Calculated properties

| Compound | Space group | Method | Lowest Γ-point phonon frequency excluding acoustic modes (imaginary reported as negative) [1/cm] |
|---|---|---|---|
| CsNaTa₂O₆ | Fm3̄m, no. 225 | MACE-MPA-0+D3(BJ) (machine-learned potential) | -116.6 |